First-principles data

[r2SCAN on r2SCAN+rVV10 geometries] Al_Zr at the 180° domain wall on (010) in polar orthorhombic ZrO2 (space group Pca2_1), defect of charge -1 at (0, 0, 0) in paraelectric parent coordinates, one per 54 Å² of wall, tetragonal pattern unreversed, polar layers unshifted, oxygen staying within its cation tetrahedron as the wall advances (remark: not checked against measurements): E_b of the pristine domain wall (same wall area) = 0.056 eV
[PBEsol on r2SCAN+rVV10 geometries] Y_Zr at the 180° domain wall on (010) in polar orthorhombic ZrO2 (space group Pca2_1), defect of charge -1 at (0, 0, 0) in paraelectric parent coordinates, one per 54 Å² of wall, tetragonal pattern unreversed, polar layers unshifted, oxygen staying within its cation tetrahedron as the wall advances (remark: not checked against measurements): E_b of the pristine domain wall (same wall area) = 0.098 eV
[LDA on r2SCAN+rVV10 geometries] Ce in place of Hf at the head-to-tail 90° domain wall on (011) in polar orthorhombic (Pca21) HfO2, a twin that exchanges b and c, by the operation (a,c,b), charge 0, defect at (0, 0, 0) of the non-polar parent's cell, one defect per 74 Å² of wall, wall moving with oxygen staying in its cation tetrahedron (remark: not checked against measurements): E_b of the pristine domain wall (same wall area) = 0.088 eV
[HSE06 on r2SCAN+rVV10 geometries] Al in place of Hf paired with a vacancy of O at the 180° domain wall on (110) in polar orthorhombic (Pca21) Hf0.5Zr0.5O2, with the tetragonal pattern reversed and the polar layers in register, cations ordered in planes that alternate along c, charge +1, defect at (0, 0, 0) and (0.25, -0.25, 0.25) of the non-polar parent's cell, 3-fold O site, one defect per 74 Å² of wall, wall moving with oxygen crossing the cation plane (remark: not checked against measurements; depends on the cell's width): E_b of the pristine domain wall (same wall area) = 0.283 eV
[PBEsol on r2SCAN+rVV10 geometries] Li replacing Al at the 180° (11-20) DW in wurtzite-phase AlN, armchair-type IDB, defect with net charge -2e, defect coverage of one per 107 Å², planar wall displacement (remark: not checked against measurements): E_b of the pristine domain wall (same wall area) = 1.873 eV
[LDA on r2SCAN+rVV10 geometries] La-doped Pca21 HfO2 (La_Hf + V_O pair at a head-to-tail 90° DW, wall plane (011)), a twin that exchanges b and c, by the operation (a,c,b), charge +1, defect at (0.5, 0, 0.5) and (0.25, -0.25, 0.75) of the non-polar parent's cell, 3-fold O site, one defect per 74 Å² of wall, wall moving with oxygen staying in its cation tetrahedron (remark: not checked against measurements): E_b of the pristine domain wall (same wall area) = 0.088 eV
[HSE06 on r2SCAN+rVV10 geometries] N in place of O at the 180° domain wall on (100) in polar orthorhombic (Pca21) Hf0.5Zr0.5O2, with the tetragonal pattern kept and the polar layers in register, cations ordered in planes that alternate along c, charge -1, defect at (0.25, 0.25, 0.25) of the non-polar parent's cell, 4-fold O site, one defect per 51 Å² of wall, wall moving with oxygen staying in its cation tetrahedron (remark: not checked against measurements; depends on the cell's width): E_b of the pristine domain wall (same wall area) = 0.297 eV
[r2SCAN+rVV10] Hf-for-Nb substitution at a (11-20)-plane 180° domain wall in the R3c phase of LiNbO3, Y wall, defect charged -1, at (0, 0, 0) of the rhombohedral cell of the unpolarized parent, 82 Å² of wall for each defect (remark: not checked against measurements): E_b of the pristine domain wall (same wall area) = 0.212 eV
[r2SCAN on r2SCAN+rVV10 geometries] Sr_Hf at the 180° domain wall on (010) in polar orthorhombic Hf0.5Zr0.5O2 (space group Pca2_1), tetragonal pattern preserved, polar layers aligned, layered cation ordering alternating along c, charge state -2, defect at (0, 0, 0) in the nonpolar parent cell, one defect per 53 Å² of wall area, wall motion with O remaining inside its cation tetrahedron (remark: not checked against measurements): E_b of the pristine domain wall (same wall area) = 0.158 eV
[r2SCAN+rVV10] Fe in place of Ti paired with a vacancy of O at the 180° domain wall on (100) in tetragonal PbTiO3, with a and b clamped to SrTiO3, charge +1, defect at (0.5, 0.5, 0.5) and (0.5, 0, 0.5) of the non-polar parent's cell, one defect per 65 Å² of wall, wall moving held flat (remark: not checked against measurements): E_b of the pristine domain wall (same wall area) = 0.317 eV
[r2SCAN on r2SCAN+rVV10 geometries] W in place of Nb at the 180° domain wall on (11-20) in R3c LiNbO3, the Y wall, charge +1, defect at (0, 0, 0) of the non-polar parent's rhombohedral cell, one defect per 82 Å² of wall (remark: not checked against measurements): E_b of the pristine domain wall (same wall area) = 0.214 eV
[PBEsol on r2SCAN+rVV10 geometries] F in place of O at the 180° domain wall on (100) in tetragonal PbTiO3, with a and b clamped to SrTiO3, charge +1, defect at (0, 0.5, 0.5) of the non-polar parent's cell, one defect per 65 Å² of wall, wall moving held flat (remark: not checked against measurements): E_b of the pristine domain wall (same wall area) = 0.317 eV
[r2SCAN+rVV10] B substituting for Al paired with O substituting for N at the 180° domain wall on (10-10) in wurtzite AlN, zigzag inversion domain boundary (IDB*), charge state q = +1, defect at fractional coordinates (0.333, 0.667, 0) and (-0.333, 0.333, 0) of the non-polar parent cell, one defect per 93 Å² of wall, planar wall motion (remark: not checked against measurements): E_b of the pristine domain wall (same wall area) = 3.109 eV
[HSE06 on r2SCAN+rVV10 geometries] interstitial O at the 180° domain wall on (010) in polar orthorhombic (Pca21) Hf0.5Zr0.5O2, tetragonal pattern preserved, polar layers aligned, layered cation ordering alternating along c, charge state -2, defect at (0, 0, 0.5) in the nonpolar parent cell, one defect per 53 Å² of wall area, wall motion with O remaining inside its cation tetrahedron (remark: not checked against measurements): E_b of the pristine domain wall (same wall area) = 0.145 eV
[PBEsol on r2SCAN+rVV10 geometries] protonic defect (H⁺ bound to O) at the 180° domain wall parallel to (21-30) in wurtzite ZnO, IDB*, kink density 1 per 2.5 cells, wall displacement via kink migration, charge +1, wall coverage one defect per 89 Å² (remark: not checked against measurements): E_b of the pristine domain wall (same wall area) = 0.482 eV
[r2SCAN on r2SCAN+rVV10 geometries] gadolinium replacing hafnium paired with a vacancy of oxygen at the 180-degree domain wall on (010) in polar orthorhombic (Pca21) HfO2, wall: locally Pbca with tetragonal pattern reversed and polar layers in register, charge: +1, defect positions: (0, 0, 0) and (0.25, -0.25, 0.25) in nonpolar parent cell, site: O (CN 3), wall area per complex: 53 Å², wall motion: O crosses cation plane (remark: not checked against measurements): E_b of the pristine domain wall (same wall area) = 0.856 eV
[HSE06 on r2SCAN+rVV10 geometries] a vacancy of N at the 180° domain wall on (10-10) in wurtzite AlN, the zigzag inversion boundary IDB*, at -2% biaxial strain across the polar axis, charge +1, one defect per 92 Å² of wall, wall moving held flat (remark: not checked against measurements): E_b of the pristine domain wall (same wall area) = 3.769 eV
[LDA on r2SCAN+rVV10 geometries] O replacing N at the 180° (21-30) DW in wurtzite-phase AlN, inversion domain boundary (IDB*) stepping via migration of its kinks, kink spacing 2½ cells, +2% biaxial strain normal to the polar axis, q = +1, 82 Å² of wall per defect (remark: not checked against measurements): E_b of the pristine domain wall (same wall area) = 0.779 eV
[LDA on r2SCAN+rVV10 geometries] H_O at the 180° domain wall on (100) in polar orthorhombic Hf0.5Zr0.5O2 (space group Pca2_1), with the tetragonal pattern reversed and the polar layers in register, cations ordered in planes that alternate along c, charge +1, defect at (0.25, 0.75, 0.25) of the non-polar parent's cell, 3-fold O site, one defect per 51 Å² of wall, wall moving with oxygen crossing the cation plane (remark: not checked against measurements): E_b of the pristine domain wall (same wall area) = 0.138 eV
[LDA on r2SCAN+rVV10 geometries] gadolinium replacing hafnium paired with a vacancy of oxygen at the 180-degree domain wall on (010) in polar orthorhombic (Pca21) Hf0.5Zr0.5O2, tetragonal displacement pattern kept, polar layers unshifted, cations ordered on alternate (001) planes, +1 charge state, defect at (x, y, z) = (0, 0, 0) and (0.25, -0.25, 0.25) of the nonpolar parent cell, 3-fold O site, areal defect density 1/(53 Å²) on the wall, which moves with no O leaving its cation tetrahedron (remark: not checked against measurements): E_b of the pristine domain wall (same wall area) = 0.080 eV
[LDA on r2SCAN+rVV10 geometries] Sr_Hf at the 180° domain wall on (010) in polar orthorhombic HfO2 (space group Pca2_1), opposite tetragonal-mode signs in the two domains, no polar-layer offset (locally Pbca), q = -2, defect at nonpolar parent coordinates (0, 0, 0), 53 Å² of DW per defect, DW motion with O crossing the cation plane (remark: not checked against measurements): E_b of the pristine domain wall (same wall area) = 0.840 eV
[HSE06 on r2SCAN+rVV10 geometries] Sc substituting for Al paired with O substituting for N at the 180° domain wall on (21-30) in wurtzite AlN, IDB* with kinks 2.5 u.c. apart, migration step = shift of the existing kinks, q = +1, r_1 = (0.333, 0.667, 0), r_2 = (0.667, 0.333, 0) (fractional, nonpolar parent cell), A_wall = 82 Å² per defect (remark: not checked against measurements): E_b of the pristine domain wall (same wall area) = 1.011 eV
[LDA on r2SCAN+rVV10 geometries] Ta in place of Al at the 180° domain wall on (10-10) in wurtzite AlN, the zigzag inversion boundary IDB*, charge +2, one defect per 93 Å² of wall, wall moving held flat (remark: not checked against measurements): E_b of the pristine domain wall (same wall area) = 2.976 eV
[r2SCAN on r2SCAN+rVV10 geometries] F in place of O at the 180° domain wall on (100) in polar orthorhombic (Pca21) Hf0.5Zr0.5O2, with the tetragonal pattern reversed and the polar layers in register, cations ordered in planes that alternate along c, charge +1, defect at (0.25, 0.75, 0.25) of the non-polar parent's cell, 3-fold O site, one defect per 51 Å² of wall, wall moving with oxygen crossing the cation plane (remark: not checked against measurements): E_b of the pristine domain wall (same wall area) = 0.105 eV